DFT results

Mg₂Li₅Ge [P4/mmm] was studied in DFT-HSE06, where its formation enthalpy equals -0.18 eV atom⁻¹.